DFT results

When Rb3Nb2AsSe11 [Cc] is calculated with PBE+D3, the theoretical minimum direct band gap is 1.21 eV. When rock-salt CrN is calculated with rev-vdW-DF2, the theoretical energy gap is 0.00 eV. We ran vdW-DF2 on Ta [Im-3m, #229] and found that its longitudinal sound velocity is 4.05 km/s, its shear wave velocity is 1.88 km/s and its characteristic Debye temperature Θ is 235 K. When it is measured, the longitudinal speed of sound is 4159 m/s (293 K), the transverse speed of sound is 2040 m/s (polycrystal) and the Debye temperature is 240 K (bcc). We ran rVV10 on rock-salt RbI and found that its νTO(Γ) is 82.8 1/cm. When it is measured, the zone-centre TO phonon is 74.3 cm⁻¹ (table mostly at 300 K). We ran MACE-MPA-0 (a learned potential that was trained on PBE), at its own relaxed structure and not DFT's on Re2Al [I4/mmm, #139] and found that its formation energy per atom is -0.27 eV atom⁻¹. When D022 VPt3 [I4/mmm] is calculated with r2SCANh, the spin contribution to the V magnetic moment is 1.59 μ_B and the spin contribution to the Pt magnetic moment is 0.09 μ_B. Experimentally, VPt3 (phase not stated) has an ordered moment of 1 μB (for V, 1.7 K, atomically ordered). We ran r²SCAN on A15 Nb3Au and found that its cohesion energy is 5.78 eV atom⁻¹. We ran HSEsol on K2CuNbS4 [Fddd, #70] and found that its theoretical minimum direct band gap is 3.21 eV.